Simulation summary

bulk CdF2 (Fm-3m), etch reaction CdF2(s) + 2 HCOOH(g) → Cd(HCOO)2(g) + 2 HF(g) by HSE06-D3(BJ)//r2SCAN+rVV10 (remark: only r2SCAN+rVV10 has a lab check's verdict) -> overall reaction energy per atom removed 2.14 eV
In-Zn-O in the amorphous phase (In:Zn at. ratio 1:3), O atom (neighbours Zn at 1.91 Å (which has 4 O), Zn at 1.93 Å (4 O), Zn at 1.97 Å (4 O), In at 2.27 Å (6 O); 3.56 Å from the defect) at an O vacancy holding one H (charge +1; as H on metal; the missing O was bonded to 1 In and 3 Zn; nearest metals In at 1.8 Å, Zn at 2.1 Å, Zn at 2.2 Å, Zn at 2.2 Å and In at 3.3 Å) by DFT (r2SCAN) (remark: such values missed their lab check; a learned potential made the glass) -> C_Q(¹⁷O) 2.27 MHz, asymmetry parameter of the nuclear quadrupole interaction 0.73
SiH2Cl2* → SiH2Cl* + Cl* on Mo-precovered, Si-terminated Mo3Si(110) (17.7 Mo/nm²), surface cell area 1.35 nm² by harmonic transition-state theory on r2SCAN+rVV10//rev-vdW-DF2 (remark: the same calculation in rev-vdW-DF2 missed its lab check on clean surfaces' barriers; may be too fast, as any rise to the separated fragments isn't counted; a reactant or product has no intact minimum; further bonds break past the saddle) -> reactive sticking coefficient at 300 °C (log10) 0.0
reaction 1/2 Pt(s) + PtF6(g) → 3/2 PtF4(s) by optB88-vdW//rev-vdW-DF2 (remark: this method missed its lab check, putting depositions too far uphill) -> electronic energy change of the reaction, ΔE -2.51 eV, free energy change of the reaction at 200 °C, 1 bar of each gas -1.40 eV, free energy change of the reaction at 300 °C, 1 bar of each gas -1.18 eV, free energy change of the reaction at 400 °C, 1 bar of each gas -0.97 eV
dissociation step *cyclo[CH(SiI)CHCHCHCH] → *C5H5 + *SiI on HfSi(210) (Si-terminated, axes b < c < a) by rev-vdW-DF2 (remark: this method missed its lab check; the saddle has no imaginary mode on a rigid slab) -> transition-state energy relative to the adsorbed reactant 0.48 eV
amorphous In-Ga-Zn oxide (In:Ga:Zn = 1:3:6), Ga atom (bonded to 4 O at 1.83 to 1.89 Å), defect-free, quenched sample 7 by DFT (r2SCAN) (remark: such values missed their lab check; a learned potential made the glass) -> ⁷¹Ga QCC (C_Q) 8.5 MHz, asymmetry parameter of the nuclear quadrupole interaction 0.84
beta-gallium oxide (C2/m), nearest-neighbor Li_Ga–Si_Ga pair, charge +1, at a 4-fold site of Ga, C1 symmetry, local vibrational mode: the 2nd highest of 3, mainly a stretch of O-Si by PBEsol at r2SCAN's lattice (remark: its lab check passed, but had no case like this; may lie within the host's longitudinal optical band) -> harmonic wavenumber 827 1/cm
single interstitial Ge atom in a-In2O3, defect charge +4, ensemble average over cells by DFT (r2SCAN) (remark: a learned potential made the glass) -> QTAIM charge of Ge at the start of migration 2.45 e, total magnetic moment in the initial state of migration 0.0 μB, Ge nearest-neighbor distance before migration 1.75 Å, strain energy of the glass in the initial state of migration 6.37 eV